Q: What does HISS give for V_O + S near the interface of a-SiO2 on a-InGaZnO4 (model 2) (5.7 Å into the a-SiO2 from interface 1) (remark: one site in one model; not checked against measurements)?
A: The energy required to remove the S atom to a free neutral atom at fixed defect charge +1 is 3.74 eV, the energy required to remove the S atom to a free neutral atom at fixed defect charge 0 is 3.48 eV, the energy released on binding a free S atom, with the Fermi level at the valence-band maximum of amorphous InGaZnO4 is 0.38 eV, the binding energy Eb referenced to an isolated S atom, positive for a bound state, for the Fermi level at the middle of the amorphous InGaZnO4 band gap is 2.82 eV and the binding energy Eb referenced to an isolated S atom, positive for a bound state, for the Fermi level at the conduction band minimum of amorphous InGaZnO4 is 3.48 eV.

Q: What does HSE06 give for O-deficient site (V_O) with added S close to the a-HfO2/a-In2O3 interface (0.6 Å into the a-In2O3 from interface 1) (remark: one site in one model; includes a wider rearrangement of the stack; not checked against measurements)?
A: The energy required to remove the S atom to a free neutral atom at fixed defect charge +1 is 2.44 eV.